K2N4O3 [Pmn21] / the Bethe-Salpeter equation (on r2SCAN's bands) / binding energy of the lowest singlet exciton by the Bethe-Salpeter equation 3.595 eV / height of the lowest singlet exciton above the lowest triplet 411.2 meV / best-polarised oscillator strength of the first bright exciton 0.9 per nm³ / total oscillator strength of the first bright exciton 0.30 per nm³ / separation of the lowest singlet from the first that isn't dark 2019 meV / height of the first bright exciton above the lowest singlet 2073 meV
CrTiSbO6 [P2/c] / r2SCAN+U / shear modulus 132 GPa / Young's modulus 334 GPa
CsGeS4Sb [P21] / HSE06 / calculated band gap 2.78 eV
CO7Sc8 [Fm-3m] / r2SCAN / magnetic moment 0.00 μB/atom
6H-BaO3Ru / r2SCAN+DMFT at 600 K, paramagnetic, with an assumed rate for phonons / resistivity at 600 K by DMFT 284 μΩ cm
CuAlO2 [P63/mmc] / Boltzmann equation in r2SCAN / share of the lattice thermal conductivity that is tunnelling between modes at 300 K by the Boltzmann equation in r2SCAN 5.14 % / ratio of the best direction's lattice thermal conductivity to the worst's at 300 K by the Boltzmann equation in r2SCAN 1.62 / lattice thermal conductivity in r2SCAN at 300 K in the worst direction 53.2 W/(m K) / mean width of the phonons, as a share of their frequency, at 300 K by the Boltzmann equation in r2SCAN 1.99 % / mean lattice thermal conductivity at 300 K by the Boltzmann equation in r2SCAN 64.16 W/(m K) [measured: CuAlO2 (delafossite, R-3m): thermal conductivity 3.5 W/(m K) (298 K, bulk material)]
InSe2 [C2/m] / DD-RSH-CAM with spin-orbit coupling / calculated excess of the least direct gap over the band gap by DD-RSH-CAM 0.31 eV
Sc4Hf2Tc3Al3 [P-3m1] / r2SCAN / shear modulus 54 GPa / Young's modulus 143 GPa
Ga2GeMgN4 [Pmn21] / evGW0 / calculated band gap 4.16 eV
Nb2Ti [P-3m1] / r2SCAN / volume 17.7 Å³/atom
Al2As4GaTl [I-42m] / r2SCAN+rVV10 / density 5.38 g/cm³ / energy above competing phases 40 meV/atom / cohesive energy 3.52 eV/atom
BeNO2P [P21] / r2SCAN / density 2.83 g/cm³ / energy above competing phases -27 meV/atom / cohesive energy 5.60 eV/atom
NaDyF4 [Pnma] / r2SCAN (remark: 4f moments left out) / magnetic moment 0.00 μB/atom
(0001) BiSnTe3 surface [R-3] / r2SCAN+rVV10 / surface energy 0.15 J/m2
GaLaY2 [P4/mmm] / r2SCAN / magnetic moment 0.00 μB/atom
Cu2HfTe4Zn [P-42m] / r2SCAN / electronic permittivity by r2SCAN 8.00
As2GaSi5SrZn [P-3m1] / r2SCAN / density 3.93 g/cm³ / energy above competing phases 39 meV/atom / cohesive energy 3.88 eV/atom
Sb2SeTe2 [P-3m1] / r2SCAN+rVV10 / density 6.09 g/cm³ / energy above competing phases -9 meV/atom / cohesive energy 2.83 eV/atom
Fe4Co8Ga3Ge [R-3m] / r2SCAN / volume 11.4 Å³/atom
Co2La6Mg [Immm] / r2SCAN / volume 29.4 Å³/atom
MgZn3Sb4 [Pc] / HSE06 / calculated band gap 0.78 eV
WAlB [Cmcm] / r2SCAN / volume 11.5 Å³/atom
AlBO3 [C2/c] / r2SCAN with the gap of HSE06, with independent particles / highest principal long-wave refractive index 1.69 / energy of the single oscillator that stands for its dispersion 16.0 eV
CrF2 [P21/c] / HSE06 / largest atomic moment 3.13 μB / magnetisation 0.00 T / lead of parallel spins over the best other order -4 meV per magnetic atom [measured: ordered moment 4 μB (distorted rutile, for Cr)]